Computed values

crystal & symmetry & case & method & remark & result \\
\hline
gaseous AsMe2(OiPr)⁺ & - & doublet, cation of: isopropoxydimethylarsine & ωB97X-D3(BJ) & - & shortest central atom–ligand distance d(As–C) 1.911 Å; center-to-ligand d$_{max}$(As–C) 1.921 Å; As-O internuclear distance 1.713 Å; C-As-C bond angle 112 °; θ$_{min}$(C–As–O) 103 °; θ$_{max}$(C–As–O) 110 ° \\
Al-Mo co-doped m-HfO$_{2}$ (P21/c), 12.5 cat% Al and 6.25 cat% Mo & - & zero stress, one Hf$_{26}$Al$_{4}$Mo$_{2}$O$_{64}$ special quasirandom structure (SQS) & PBEsol & - & direction-averaged clamped-strain static permittivity 22.5; lowest eigenvalue of the clamped static dielectric tensor 15.7; intermediate principal low-frequency dielectric constant at constant strain, ionic plus electronic 20.3; ε$_{max}$^S (static, largest principal value) 31.3 \\
an O vacancy with added 2 H near the interface of amorphous ZrO2 on amorphous SiO2 & - & 0.3 Å into the amorphous ZrO2 from interface 1 & HISS & one site in one model; the passivant doesn't stay bonded at the defect; a nearby site is lower; a lower state of another sort isn't counted; an unsure charge correction; the same calculation in HSE06 missed its lab check & thermodynamic transition level ε(+4/+2) relative to the valence band maximum of amorphous ZrO$_{2}$ 3.16 eV \\
a-InZnO (In:Zn = 2:1) & - & O atom (bonded to 4 In at 2.17 to 2.23 Å), defect-free, melt-quenched sample 3 & HSE06 on r²SCAN geometries & such values missed their lab check; a learned potential made the glass; the sign means little, as η is near 1 & ¹⁷O QCC (C_Q) -2.33 MHz \\
diamond-cubic germanium & Fd$\bar{3}$m & substitutional Fe (Fe$_{Ge}$), at the measured lattice, charge -2, spin 2, about D2d symmetry, nucleus: Ge with 1 Fe at 2.40 Å and 3 Ge at 2.44 to 2.45 Å, 2.4 Å from the atom with the most spin, mean of 4 alike & DD-PBE0 on HSE06 geometries & the isotropic part lacks core polarization & a$_{iso}$(⁷³Ge) -4.26 MHz; ⁷³Ge anisotropic hf coupling A$_{aniso}$ (A∥ = A$_{iso}$ + 2A_aniso) -0.15 MHz \\
gas-phase reaction MoH2Cp2 + SiCl(OSiH3)3 → MoHCp2Cl + SiH(OSiH3)3 & - & second reactant: a molecular model of a chloride; surface modeled: silica & PBE0-D3(BJ)//ωB97X-D3(BJ) & not checked against measurements & Δ‡H at 298 K (singlet PES, referenced to separated reactants) 135.1 kJ mol⁻¹ \\
homogeneous gas-phase protolytic reaction between TaBr$_{2}$Cl$_{3}$ and HCl producing TaBrCl$_{4}$ and HBr & - & - & transition-state theory with Eckart tunneling on PW6B95-D3(BJ)//ωB97X-D3(BJ) & the same calculation in ωB97M-V missed its lab check on rates & log10(k$_{∞}$/cm³ molecule⁻¹ s⁻¹) at 100 °C -15.9; log10(k$_{∞}$/cm³ molecule⁻¹ s⁻¹) at 200 °C -15.4; log10(k$_{∞}$/cm³ molecule⁻¹ s⁻¹) at 300 °C -15.0; log10(k$_{∞}$/cm³ molecule⁻¹ s⁻¹) at 400 °C -14.7 \\
corundum (aluminum(III) oxide) & - & C–Y defect pair (C$_{Al}$–Y$_{Al}$), charge -1, atom: O with 1 C at 1.47 Å, 2 Al at 1.91 to 2.10 Å and 1 Y at 2.24 Å, 1.5 Å from the defect & r²SCAN & - & net Bader charge on O in the ground state -1.40 e; change in O Bader charge relative to the perfect crystal 0.27 e \\
4H-carborundum & - & Co at an interstitial site (Co$_{i}$), 4H polytype, charge +1, 2 unpaired electrons & PBEsol & - & d_Co–C (3 nearest C) 2.09 Å; stretching force constant between cobalt and each of its 3 nearest carbon atoms 6.5 eV/Å²; d_Co–Si (3 nearest Si) 2.13 Å; stretching force constant between cobalt and each of its 3 nearest silicon atoms 11.2 eV/Å²; cobalt–carbon separation for the 4th to 6th closest neighbouring carbon atoms 2.32 Å; bond-stretching force constant k between Co and its 4th through 6th closest C atoms 0.8 eV/Å² \\
CoAl (cobalt monoaluminide) & Pm$\bar{3}$m & freestanding 0.41-nm-thick (111)-oriented thin film, 5 atomic planes, both outermost planes Al, [1$\bar{2}$1] transport at 300 K & r²SCAN on rescaled PBEsol geometries & not checked against measurements & conductivity normalised by its bulk value at the same constant τ 1.24 \\
Si-substituted AlSb (F-43m, Sb-site dopant fraction 6.25%, dopant concentration 1.1×10²¹ cm⁻³) & - & periodic doping, neutral charge state, lattice vectors held at pristine r2SCAN+rVV10 values, SOC off & r²SCAN & not checked against measurements & scattering potential of the dopant for valence band holes (product of cell volume and r.m.s. matrix element, wave vector change 0.72 Å⁻¹, 0.22 eV from the band edge) 33 eV Å³ \\
Al$_{3}$Zr (zirconium trialuminide) & I4/mmm & randomly distributed N interstitials, D0_23 structure, 5.8 defects per 100 lattice sites & PBEsol & the interstitials may not be on their most stable site & typical d$_{NN}$(N–N) 3.02 Å; typical interatomic distance from nitrogen to the closest zirconium atom 2.19 Å; typical interatomic distance from nitrogen to the closest aluminum atom 1.98 Å; typical d$_{NN}$(Zr–Zr) 3.97 Å; typical interatomic distance from zirconium to the closest aluminum atom 2.81 Å; typical d$_{NN}$(Al–Al) 2.81 Å \\